Within r²SCAN, zb-ZnO:Sr with Sr on 25% of cation sites (fully relaxed Zn36Sr12O48 supercell, one special quasi-random structure) (remark: not checked against measurements) is found to have a unit-cell dimension a of 4.762 angstrom.

Within PBE0-D3(BJ)//ωB97X-D3(BJ), the gas-phase dissociative electron attachment e⁻ + MoMeF → MoMe⁻ + F (remark: not checked against measurements) is found to have a thermodynamic threshold energy at 0 K of 4.68 eV.

Within ωB97M-V//ωB97X-D3(BJ), the gas-phase dissociative electron attachment e⁻ + GeCl(OEt) → GeCl⁻ + OEt (remark: not checked against measurements; a structure keeps a stray imaginary mode) is found to have a thermodynamic threshold energy at 0 K of 2.64 eV.

the gas-phase dissociative electron attachment e⁻ + Ta(NtBu)Cl → Ta(NtBu) + Cl⁻ was studied in PBE0-D3(BJ)//ωB97X-D3(BJ) (remark: not checked against measurements), where its thermodynamic threshold energy at 0 K equals 1.09 eV.

Ge_Ta in a-Ta36Si14N50 (average over sites) was studied in r²SCAN (remark: not checked against measurements; a learned potential made the glass; only 1 site gave a value; sites were chosen for an easy hop of the host's atom), where its vacancy binding energy, Eb, with a neighbouring Ta vacancy (positive if attractive) equals -0.04 eV, its activation barrier for a jump into an adjacent vacant Ta site equals 1.05 eV and its ΔEa vs Ta self-diffusion, vacancy hop (barrier difference − binding) equals 0.08 eV.

Within r2SCAN-D4//ωB97X-D3(BJ), the reaction SnCl2(OH2)(g) → SnCl2(g) + H2O(g) (remark: not checked against measurements) is found to have a BDE at 0 K of 0.68 eV.

Within r2SCAN on r2SCAN+rVV10 geometries, a free-standing (111) film of 5 cation layers cut from monoclinic (P21/c) HfO2 (with 6 H2O taken up on each face per 49 Å² cell) (remark: not checked against measurements) is found to have a relative energy (references: bulk monoclinic P21/c and free H2O, 0 K) of -191.5 meV per cation.

the Zn–Ge pair (neutral atoms, isolated) (sign convention: + for a positive Ge end, state: lowest found) was studied in scalar-relativistic r2SCAN, where its dipole moment at R = 2 Å equals -1.64 D and its dipole moment at R = 2.2 Å equals -1.79 D.

One impact of a neutral 25 eV He atom on W(100) without adsorbates (incident along the normal, on a line that passes 1.46 Å from W at the top and 1.59 Å from W at the top, slab at 0 K) was studied in r2SCAN molecular dynamics (remark: not checked against measurements; one trajectory, not a mean), where its number of the slab's bonds left broken (between the atoms that remain, after relaxing) equals 0.00.

Within a collision-limit estimate on ωB97M-V//PBE0-D3(BJ), the gas-phase reaction SiCpF3 → SiCpF2 + F (remark: not checked against measurements) is found to have a log₁₀ of the upper-bound high-pressure-limit rate coefficient in s⁻¹ at 200 °C of -57.1, a log₁₀ of the upper-bound high-pressure-limit rate coefficient in s⁻¹ at 300 °C of -44.1 and a log₁₀ of the upper-bound high-pressure-limit rate coefficient in s⁻¹ at 400 °C of -34.9.

Within HSE06, an aluminum vacancy in theta-Al2O3 [C2/m, monoclinic] (charge +1, spin 1, on the Al site with 4 O at a mean 1.77 Å, about C1 symmetry, nucleus: O with 1 O at 1.32 Å and 1 Al at 2.07 Å, 6.5 Å from the atom with the most spin) (remark: the state is in doubt) is found to have a site-projected net spin of p character (PAW sphere) of 0.491 electrons.

Within HSE06 on r2SCAN+rVV10 geometries, a free-standing (110) film of 3 cation layers cut from zinc blende (F-43m) AlN (indexed on a 4.4 × 4.4 × 4.4 Å cell, bare) (remark: not checked against measurements) is found to have a surface energy γ (mean of both faces) of 2.55 J/m², an energy above the bulk wurtzite phase (P63mc) of 1478.1 meV per cation, an energy of the crystal that it was cut from relative to the bulk wurtzite (P63mc) phase of 51.5 meV per cation and an absolute vacuum-level difference between the two surfaces of 0.00 eV.

the B–Tc pair (neutral atoms, isolated) (lowest-energy electronic solution found, classical scattering integral over the repulsive part of the pair potential, energy as ECM) was studied in scalar-relativistic CCSD(T) (remark: not checked against measurements), where its σMT(E = 100 eV) equals 2.32 Å², its σMT(E = 300 eV) equals 1.34 Å², its σMT(E = 1000 eV) equals 0.611 Å² and its σMT(E = 3000 eV) equals 0.263 Å².

Within HSE06, tetragonal (P42/nmc) HfO2 doped with Sn on 3.12% of the cation sites, plus uncompensated vacancies on 3.12% of the O sites (fully relaxed Hf31SnO62 supercell, one special quasi-random structure) (remark: not checked against measurements; the tetragonal cell is distorted, and is tetragonal only on average) is found to have a short lattice constant of the pseudocubic cell of 5.064 angstrom, a median of the three pseudocubic lattice parameters of 5.092 angstrom and a longest pseudocubic lattice parameter of 5.204 angstrom.

Sb_2/ML-WS2 (ML = monolayer) (lowest-energy structure found, unreacted with the surface) was studied in PBEsol (remark: the same calculation in r2SCAN+rVV10 missed its lab check), where its binding energy per atom relative to isolated adatoms (positive = bound) equals 1.62 eV, its energy cost of splitting off one atom as an isolated adatom equals 3.24 eV and its binding energy per atom relative to free atoms (positive = bound) equals 1.82 eV.

the reaction Ru(Me-amd)* → Ru(CH3NC(CH3)NCH2)* + H* on Al-terminated RuAl(100) (Me-amd: N,N'-dimethylacetamidinate) was studied in harmonic transition-state theory on RPBE//rev-vdW-DF2 (remark: the barrier may be too low, as DFT didn't follow the whole path), where its log10 of the rate constant of the forward reaction in s⁻¹ at 200 °C equals 7.5, its log10 of the rate constant of the forward reaction in s⁻¹ at 300 °C equals 8.5, its log10 of the rate constant of the forward reaction in s⁻¹ at 400 °C equals 9.3 and its 300 °C reverse rate constant per site at unit coverages, log10(k/s⁻¹) equals 2.4.

Within a mean-field microkinetic model on RPBE//rev-vdW-DF2 (worse than guessing on published processes), an AB-type thermal ALD process for CoSi2 on Si-terminated CoSi2(111) (A = Co(iPr-dad)2, B = SiH2I2) (doses: 10 Pa for 2 s then 100 Pa for 10 s, with 5 s purges, iPr-dad: 1,4-diisopropyl-1,4-diazabutadiene) (remark: this model missed its lab check; growth from the precursor alone may be false; the model has no sink for the precursor's carbon, so any that stays limits growth; no growth of CoSi2; that may be false, as this functional puts deposition too far uphill) is found to have a net GPC (Co, 400 °C) of 0.00 atoms/nm² and a net GPC (Si, 400 °C) of 0.00 atoms/nm².

Within HSE06 at r2SCAN's lattice, a nitrogen interstitial defect next to an oxygen interstitial defect in c-Si (charge state +1, Cs symmetry) is found to have a mean N–Si distance over 3 neighbors of the defect N atom in a 64-site cell with one k-point of 1.733 angstrom and a mean O–Si distance over 2 neighbors of the defect O atom in a 64-site cell with one k-point of 1.768 angstrom.

The band of the O-H stretch of hydrogen-bonded OH bonded to Si (the 3rd highest in wavenumber of 3 such; one mode per cell) at the reacting site before the step O-H* + O-Hf(C5H5)(NMe2)2* → (O)2Hf(C5H5)(NMe2)* + HNMe2 (earlier: HfCp(NMe2)3 binds at O-H and loses NMe2 as HNMe2) on a-SiO2 terminated by OH at an areal density of 4.1 nm⁻² (in-plane cell area of 1.5 nm²) was studied in r2SCAN+rVV10 (remark: such values missed their lab check in r2SCAN+rVV10; one small patch, and a learned potential made the glass; rough for a hydrogen-bonded group), where its 0→1 transition wavenumber (Morse oscillator estimate) equals 2736 cm-1.

gaseous ReO3(OH) (name: hydroxotrioxorhenium) was studied in r2SCAN-D4//ωB97X-D3(BJ) (remark: not checked against measurements), where its vertical ionisation energy (VIE) equals 11.72 eV, its adiabatic ionisation energy equals 11.44 eV, its vertical electron affinity equals 0.78 eV, its adiabatic EA equals 1.45 eV and its vertical detachment energy (VDE) of the anion equals 2.28 eV.

self-trapped holes (peroxide, charge state +2) in amorphous In-Ga-O (In:Ga = 1:1) (in a few-Å radius around an O site at the VB edge (original nearest neighbors Ga 1.91 Å, In 2.04 Å, In 2.13 Å), EF at the CB edge, perfect film as reference) was studied in HSE06 (remark: a learned potential made the glass; not checked against measurements, and a related check on crystals missed; one site in one model), where its formation energy of the defect in the +2 charge state equals 3.88 eV.

A recoiling As atom in GaAs [F-43m] (bonded to 4 Ga, 144-atom cell at 0 K, kicked about 3° off [110], 33° from pointing at a bonded neighbour, on a line that passes 0.2 Å from the As atom 4.0 Å ahead) was studied in r2SCAN molecular dynamics, where its peak kinetic energy of any non-PKA atom (20.6 eV recoil) equals 5.1 eV, its peak kinetic energy of any non-PKA atom (24.8 eV recoil) equals 5.8 eV, its peak kinetic energy of any non-PKA atom (27.1 eV recoil) equals 6.1 eV and its peak kinetic energy of any non-PKA atom (29.7 eV recoil) equals 6.5 eV.

Within LAK on r2SCAN geometries, a Ga atom (bonded to 4 O at 1.83 to 1.90 Å) in a-InGaZnO (In:Ga:Zn = 1:3:6) (pristine structure from quench run 4) (remark: such values missed their lab check; a learned potential made the glass) is found to have a ⁷¹Ga quadrupolar coupling constant C_Q of 17.6 MHz.

Slip by 1/2[1-10] on (111) in Al [Fm-3m] was studied in LDA on r2SCAN geometries (remark: not checked against measurements), where its unstable stacking-fault energy, relaxed only along the normal equals 353 mJ/m².